DFT results

According to r2SCAN, an O atom (bonded to 3 In and 1 Ga; 2.65 Å from the defect) at an O vacancy holding one H (charge -1; as H on metal; the missing O was bonded to 1 In, 1 Ga and 1 Zn; nearest metals Zn at 1.6 Å, In at 2.0 Å, Ga at 2.5 Å, Zn at 3.1 Å and Zn at 3.5 Å) in InGaZnO₄ (amorphous, quench rate = 270 K/ps) (remark: such values missed their lab check; a learned potential made the glass; it may ionize in a larger cell; metals trap two of the electrons, and in HSE06 such forms are almost never as stable as charge +1; includes a lasting rearrangement of the glass) has a ¹⁷O quadrupole coupling constant (C_Q) of -2.89 MHz and a η (EFG) of 0.46. According to LAK on r2SCAN geometries, an O atom (bonded to 1 In, 1 Ga and 1 Zn; 1.67 Å from the defect) at interstitial H (charge -1; as a hydroxyl; nearest metals Ga at 2.4 Å, Zn at 2.6 Å, Zn at 2.8 Å, In at 2.9 Å and Ga at 3.0 Å) in amorphous In-Ga-Zn oxide (In:Ga:Zn = 4:2:3) (remark: such values missed their lab check; a learned potential made the glass; metals trap two of the electrons, and in HSE06 such forms are almost never as stable as charge +1) has a ¹⁷O quadrupole coupling constant (C_Q) of 3.94 MHz. According to LAK on r2SCAN geometries, an O atom (bonded to 1 In and 2 Ga at 1.89 to 2.12 Å) in amorphous phase of In-Ga-Zn-O with 3:2:1 cation stoichiometry (non-defective cell, melt-quench realization 2) (remark: such values missed their lab check; a learned potential made the glass) has a ¹⁷O quadrupole coupling constant (C_Q) of 3.31 MHz. According to r2SCAN, an O atom (bonded to 2 In and 1 Ga; 3.20 Å from the defect) at interstitial H (charge -1; as a hydroxyl; nearest metals Zn at 2.6 Å, In at 2.7 Å, In at 2.7 Å, In at 2.8 Å and Zn at 3.0 Å) in amorphous phase of In-Ga-Zn-O with 2:1:2 cation stoichiometry (remark: such values missed their lab check; a learned potential made the glass; metals trap two of the electrons, and in HSE06 such forms are almost never as stable as charge +1; includes a lasting rearrangement of the glass) has a ¹⁷O quadrupole coupling constant (C_Q) of 5.35 MHz and a η (EFG) of 0.53. According to r2SCAN, an O atom (bonded to 3 In; 2.40 Å from the defect) at interstitial H (charge -1; as a hydroxyl; nearest metals Zn at 2.1 Å, In at 2.5 Å, In at 2.5 Å, In at 2.6 Å and In at 3.2 Å) in non-crystalline In-Zn oxide of metal composition In:Zn = 5:1 (remark: such values missed their lab check; a learned potential made the glass; it may ionize in a larger cell; metals trap two of the electrons, and in HSE06 such forms are almost never as stable as charge +1) has a ¹⁷O quadrupole coupling constant (C_Q) of 5.79 MHz and a η (EFG) of 0.55. According to r2SCAN, an O atom (bonded to 4 Zn at 1.88 to 2.28 Å) in amorphous In-Zn oxide (In:Zn = 1:2) (defect-free, quenched sample 1) (remark: such values missed their lab check; a learned potential made the glass) has a ¹⁷O quadrupole coupling constant (C_Q) of 2.58 MHz and a η (EFG) of 0.66. At the HSE06 on r2SCAN geometries level, an O atom (bonded to 1 Ga and 2 Zn; 2.82 Å from the defect) at interstitial H (charge +1; as a hydroxyl; nearest metals Zn at 2.5 Å, Zn at 2.7 Å, Zn at 2.8 Å, Ga at 2.8 Å and Ga at 3.1 Å) in non-crystalline Ga-Zn oxide of metal composition Ga:Zn = 1:2 (remark: such values missed their lab check; a learned potential made the glass; includes a lasting rearrangement of the glass) shows a ¹⁷O quadrupole coupling constant (C_Q) of 5.30 MHz. According to HSE06 on r2SCAN geometries, an O atom (bonded to 2 In and 1 Zn; to 2 In and 2 Zn without the defect; 1.34 Å from the defect) at interstitial H (charge -1; as a hydroxyl; nearest metals Zn at 2.3 Å, Zn at 2.4 Å, Zn at 2.5 Å, In at 2.5 Å and Zn at 2.7 Å) in amorphous phase of In-Ga-Zn-O with 2:1:3 cation stoichiometry (remark: such values missed their lab check; a learned potential made the glass; it may ionize in a larger cell; metals trap two of the electrons, and in HSE06 such forms are almost never as stable as charge +1; includes a lasting rearrangement of the glass) has a ¹⁷O quadrupole coupling constant (C_Q) of 3.86 MHz. At the r2SCAN with semicore states level, an O atom (bonded to 2 Ga and 1 Zn at 1.86 to 2.00 Å) in non-crystalline Ga-Zn oxide of metal composition Ga:Zn = 2:1 (non-defective cell, melt-quench realization 1) (remark: such values missed their lab check; a learned potential made the glass) shows a ¹⁷O quadrupole coupling constant (C_Q) of 3.22 MHz. According to LAK on r2SCAN geometries, an O atom (bonded to 2 In and 1 Zn; 3.94 Å from the defect) at an O vacancy (charge 0; the missing O was bonded to 1 In, 2 Ga and 1 Zn; nearest metals In at 1.7 Å, Ga at 2.0 Å, Zn at 2.1 Å, Ga at 2.2 Å and In at 3.7 Å) in amorphous phase of In-Ga-Zn-O with 3:1:2 cation stoichiometry (remark: such values missed their lab check; a learned potential made the glass; it may ionize in a larger cell) has a ¹⁷O quadrupole coupling constant (C_Q) of 3.96 MHz. According to r2SCAN, an O atom (neighbours In at 2.09 Å (which has 4 O), In at 2.15 Å (6 O), In at 2.16 Å (3 O); 2.3 Å from the defect) at an O vacancy (charge 0; the missing O was bonded to 2 In and 2 Zn; nearest metals In at 1.7 Å, Zn at 2.2 Å, In at 2.4 Å, Zn at 2.6 Å and Zn at 3.3 Å) in amorphous In-Zn oxide (In:Zn = 2:1) (remark: such values missed their lab check; a learned potential made the glass) has a ¹⁷O quadrupole coupling constant (C_Q) of 5.34 MHz and a η (EFG) of 0.16. At the LAK on r2SCAN geometries level, an O atom (bonded to 1 Ga and 2 Zn; 3.87 Å from the defect) at interstitial H (charge +1; as a hydroxyl; nearest metals Zn at 2.3 Å, In at 2.6 Å, In at 2.7 Å, In at 2.7 Å and Zn at 3.0 Å) in amorphous phase of In-Ga-Zn-O with 5:1:3 cation stoichiometry (remark: such values missed their lab check; a learned potential made the glass) shows a ¹⁷O quadrupole coupling constant (C_Q) of 4.26 MHz. According to r2SCAN, an O atom (bonded to 2 In and 1 Zn; 3.60 Å from the defect) at interstitial H (charge -1; as H on metal; nearest metals In at 1.9 Å, In at 2.0 Å, In at 2.8 Å, In at 3.1 Å and In at 3.4 Å) in amorphous phase of In-Ga-Zn-O with 2:2:1 cation stoichiometry (remark: such values missed their lab check; a learned potential made the glass; usually not the lowest form at this charge) has a ¹⁷O quadrupole coupling constant (C_Q) of 6.50 MHz and a η (EFG) of 0.34. At the LAK on r2SCAN geometries level, an O atom (bonded to 2 In and 1 Zn at 1.96 to 2.10 Å) in amorphous phase of In-Ga-Zn-O with 2:1:1 cation stoichiometry (non-defective cell, melt-quench realization 2) (remark: such values missed their lab check; a learned potential made the glass) shows a ¹⁷O quadrupole coupling constant (C_Q) of 2.71 MHz. According to LAK on r2SCAN geometries, an O atom (bonded to 2 In and 1 Zn; 3.23 Å from the defect) at an O vacancy (charge 0; the missing O was bonded to 2 In and 2 Zn; nearest metals Zn at 1.6 Å, Zn at 1.8 Å, In at 1.9 Å, In at 2.8 Å and Zn at 2.9 Å) in non-crystalline In-Zn oxide of metal composition In:Zn = 1:3 (remark: such values missed their lab check; a learned potential made the glass) has a ¹⁷O quadrupole coupling constant (C_Q) of -2.78 MHz. At the LAK on r2SCAN geometries level, an O atom (bonded to 3 Ga; 3.79 Å from the defect) (the 2nd highest in coupling of 3 such) at interstitial H (charge -1; as a hydroxyl; nearest metals Ga at 2.4 Å, In at 2.4 Å, Ga at 2.6 Å, Ga at 2.7 Å and Ga at 3.3 Å) in amorphous phase of In-Ga-Zn-O with 1:4:1 cation stoichiometry (remark: such values missed their lab check; a learned potential made the glass; metals trap two of the electrons, and in HSE06 such forms are almost never as stable as charge +1; includes a lasting rearrangement of the glass) shows a ¹⁷O quadrupole coupling constant (C_Q) of 4.76 MHz.